Calculated properties

r2SCAN gives monoclinic Sn4Ga2In5 (space group P2/m) a states at Fermi level with spin-orbit coupling of 0.44 per eV per atom.

r2SCAN gives tetragonal Al5PtSc (space group P4/mmm) a computed band gap with spin-orbit coupling of 0.00 eV.